Computed values

When AlCrF₆ [P4/mmm] (P4/mmm ordering, 67% unlike pairs) is calculated with hybrid DFT (HSE06), the V/N is 12.7 Å³/atom.
When MgSe₂Zn [Pmc2₁] is calculated with hybrid DFT (HSE06), the V/N is 24.7 Å³/atom.
We ran PBE0 on Ge₄Hf₃Pd₄Zr [Pm] (biaxial ε∥ = +1%, (001) plane) and found that its V/N is 17.1 Å³/atom.
When C₈CrNbSi₂Ti₄ [Pm] is calculated with DFT-PBEsol, the V/N is 12.0 Å³/atom.
When Cd₂S₂Se₃TeZn₄ [Cm] (uniaxial strain ∥ [001]: -1%) is calculated with hybrid DFT (HSE06), the V/N is 24.7 Å³/atom.
When CdHg₃Se₈Zn₄ [P3m1] is calculated with SOGGA, the V/N is 25.2 Å³/atom.
We ran DFT (r2SCAN) on AlBa₃GeSn₂ [Imm2] (uniaxial strain ∥ [100]: -3%) and found that its V/N is 34.5 Å³/atom.
When Al₃Ga₄P₃Sb₄ [R3m] (biaxial ε∥ = -0.8%, (0001) plane) is calculated with SevenNet-0 (machine-learned potential), the V/N is 25.5 Å³/atom.